Task: estimate the r²SCAN result for manganese cobalt silicide (Mn3Co2Si) (Fd-3m).
Answer: rigidity modulus 100 GPa and Young's modulus 244 GPa

Q: What does r²SCAN give for intermetallic Ti9Mo3Al4 (P4/mmm)?
A: The rigidity modulus is 61.4 GPa and the Young's modulus is 161 GPa.